DFT results

TlHg (110) [Pm-3m, no. 221], 5.3 Å film by r2SCAN => work function φ 3.80 eV
RuPdZnGa [F-43m], (110) surface, 8.5 Å film by r²SCAN+rVV10 => work function φ 4.78 eV
Al<sub>5</sub>Ni<sub>2</sub>RuTi<sub>2</sub> (110) [P4/mmm, no. 123], 8.2 Å film by PBEsol => work function φ 4.48 eV
Pt<sub>3</sub>Nb<sub>2</sub> (001) [Immm, no. 71], 7.1 Å film by rev-vdW-DF2 => work function φ 5.62 eV